Computed values

Task: estimate the PET-OMAD-S (machine-learned potential) result for InAlPAs (P2221, #17).
Answer: elastic Debye temperature 310.9 K

Task: estimate the HSE06 result for Cd3ZnSe3Te (Cm, #8) (under an applied pressure of 1.5 GPa).
Answer: lattice constant a 15.93 Å, lattice constant b 4.284 Å, lattice constant c 7.456 Å, density 5.660 g/cm³, mean distance to the nearest neighbour 2.573 Å and shortest distance from Se to its first shell of neighbours 2.471 Å

Task: estimate the r2SCAN result for Mo2ZrCN2 (P3m1, #156).
Answer: density of states within about 0.2 eV of the Fermi level 0.482 states/eV per atom

Task: estimate the PBEsol result for B2AlP2As (I-4m2, #119).
Answer: hole mass (harmonic mean over directions) 0.279 m_e, shear modulus (Hill average) 88.41 GPa, Young's modulus (Hill average) 214.2 GPa, elastic constant C11 254.2 GPa and elastic constant C12 31.63 GPa

Task: estimate the r2SCAN result for MgCdZnO3 (Imm2, #44).
Answer: volume 13 Å³/atom

Task: estimate the PET-MAD-S 1.6 (machine-learned potential) result for Ga5Sb3Se3 (Pmm2).
Answer: volume 28 Å³/atom

Q: What does HSE12s give for IrPb (P63/mmc, #194)?
A: The calculated band gap is 0.0 eV.

Q: What does HSE06 give for Pb3Sn2S4Se (R3m, #160) (under biaxial strain of +0.8% in the (0001) plane)?
A: The calculated band gap is 0.3 eV.